Calculated properties

formula; space group; theory; result
Y-Pd-Zn compound Y₅PdZn₄; P4/mmm, No. 123; r2SCAN; "mean Bader charge on yttrium atoms 1.51 e; mean Bader charge on palladium atoms -1.78 e; mean Bader charge on zinc atoms -1.45 e"
Ag2SnSbS4; Pmn21; r2SCAN+rVV10; "imaginary part of the interband dielectric function at 0.5 eV 44; imaginary part of the interband dielectric function at 0.75 eV 11; imaginary part of the interband dielectric function at 1 eV 6.5; imaginary part of the interband dielectric function at 1.25 eV 8.6; imaginary part of the interband dielectric function at 1.5 eV 12; imaginary part of the interband dielectric function at 2 eV 14"